Cr3WSb8 [P422]; SCAN (remark: doubtful: it includes the strain energy of another functional's geometry); enthalpy of mixing ΔH_mix from the I4/mcm end members CrSb2 and WSb2: -21.12 meV per atom
W3CrSb8 [P422]; PBEsol+SOC (remark: not the ground state; doubtful: it includes the strain energy of another functional's geometry); enthalpy of mixing ΔH_mix from the I4/mcm end members CrSb2 and WSb2: -12.54 meV per atom